At the a test of r2SCAN's magnetic order (no splitting calculated) level, Gd$_{3}$InO$_{6}$ in R$\bar{3}$ (remark: not an altermagnet) shows a mean altermagnetic splitting in HSE06 of 0.000 eV.

At the a test of r2SCAN's magnetic order (no splitting calculated) level, BaIrO$_{4}$ in P$\bar{1}$ (remark: not an altermagnet) shows a mean altermagnetic splitting in HSE06 of 0.000 eV.

According to a test of r2SCAN+U's magnetic order (no splitting calculated), VAs$_{2}$O$_{5}$ in Cmc2$_{1}$ has a mean altermagnetic splitting in HSE06 of 0.000 eV.

According to HSE06, Y$_{4}$MnFe$_{2}$GaO$_{12}$ in P2$_{1}$/c has a mean altermagnetic splitting in HSE06 of 0.055 eV.

According to a test of r2SCAN's magnetic order (no splitting calculated), CrSbS3 in Pnma has a mean altermagnetic splitting in HSE06 of 0.000 eV.

According to a test of r2SCAN's magnetic order (no splitting calculated), murdochite-type PbCu$_{6}$O$_{8}$ has a mean altermagnetic splitting in HSE06 of 0.000 eV.

At the a test of r2SCAN+U's magnetic order (no splitting calculated) level, MnGeO$_{4}$ in I4$_{1}$md (remark: not an altermagnet) shows a mean altermagnetic splitting in HSE06 of 0.000 eV.

According to a test of r2SCAN+U's magnetic order (no splitting calculated), Mo2O5 in P-1 (remark: not an altermagnet) has a mean altermagnetic splitting in HSE06 of 0.000 eV.

At the HSE06 level, Fe$_{3}$(BO$_{3}$)$_{2}$ in Pnnm shows a mean altermagnetic splitting in HSE06 of 0.007 eV.

According to a test of r2SCAN+U's magnetic order (no splitting calculated), La$_{5}$Mo$_{2}$O$_{12}$ in C2 (remark: not an altermagnet) has a mean altermagnetic splitting in HSE06 of 0.000 eV.

At the a study of an altermagnet's splitting in HSE06 (with r2SCAN's k-mesh correction) level, Ba$_{2}$Sm$_{2}$ZnNiMnFeO$_{10}$ in P$\bar{4}$m2 (remark: from a coarse k-mesh) shows a mean altermagnetic splitting in HSE06 of 0.030 eV.

According to HSE06, Cs$_{3}$Mn$_{3}$InAsF$_{9}$ in C222 has a mean altermagnetic splitting in HSE06 of 0.137 eV.

At the HSE06 level, BiFeO$_{4}$ in I4$_{1}$md shows a mean altermagnetic splitting in HSE06 of 0.126 eV.

At the HSE06 level, PbV4O9 in P4/n shows a mean altermagnetic splitting in HSE06 of 0.019 eV.

According to HSE06, Y$_{4}$MnFe$_{3}$O$_{12}$ in Pc has a mean altermagnetic splitting in HSE06 of 0.012 eV.

At the HSE06 level, GdMoO$_{3}$ in Pnma shows a mean altermagnetic splitting in HSE06 of 0.016 eV.